Co(Me-amd)2 adsorbed on Si-terminated CoSi2(111) precovered with 8.1 Cl per nm², 1.49 nm² cell, Me-amd: N,N'-dimethylacetamidinate by rev-vdW-DF2 (remark: the surface itself rearranges; includes a transfer of charge that depends on the cell, and is probably overstated) -> maximum Co-N bond length within the adsorbate 1.89 angstrom, maximum C-N bond length within the adsorbate 1.45 angstrom, r(Co–C) within the adsorbate 2.33 angstrom, intra-adsorbate C–C bond length 1.49 angstrom